First-principles data

When the (101̄0) face of ZrRhGa [P6̄2m, no. 189] (12.5 Å slab) is calculated with GGA-PBEsol, the vacuum work function is 4.1 eV.

When the (010) face of Mg₂Cd₃S₂Se₃ [Cm, no. 8] (6.3 Å slab) is calculated with HSE, the calculated band gap is 3.0 eV.

We ran HSE on the (10-11) surface of Rh2ZnSn4 [R-3m] (11.1 Å film) (remark: doubtful) and found that its D(E) averaged from about 0.2 eV below to about 0.2 eV above EF is 0.412 states/eV per atom.

We ran GGA-PBEsol on the (100) face of BaMg₂PtAu [I4mm, no. 107] (6.6 Å slab) and found that its specific surface energy is 0.9 J/m2.

When the (001) face of YRh₄Ge₂ [P4₂/mnm, no. 136] (3.8 Å slab) is calculated with HSE, the D(E) averaged from about 0.2 eV below to about 0.2 eV above EF is 0.417 states/eV per atom.

When PuRuB4 [Cmmm] is calculated with GGA-PBEsol (remark: not the ground state), the D(E) averaged from about 0.4 eV below to about 0.4 eV above EF is 0.875 states/eV per atom, the spin polarization near EF is 69.23 % and the maximum atom-resolved spin moment is 4.113 Bohr magnetons.

When a neutral Rh-on-Ga antisite (site 3 of 3) in Ca2Rh3NiGa4 [P-4m2] (30-atom cell) is calculated with r²SCAN+SOC, the D(E) averaged from about 0.4 eV below to about 0.4 eV above EF is 0.470 states/eV per atom.

When Ge₅Si₄C [Imm2, no. 44] is calculated with r²SCAN (remark: doubtful: the average over energy may be far from the value at the Fermi level itself, and can even change the other way), the D(E) averaged from about 0.4 eV below to about 0.4 eV above EF is 0.056 states/eV per atom.